Computed values

MAX-phase niobium gallium carbide, Bi incorporated on the Nb sublattice, sublattice concentration 1/16 by N12 -> mean density of states in a window of roughly ±0.4 eV centred on E_F 0.437 states/eV per atom
orthorhombic Al₄CuRh₃ (Pmmm, #47) by r2SCAN+SOC -> mean density of states in a window of roughly ±0.4 eV centred on E_F 0.346 states/eV per atom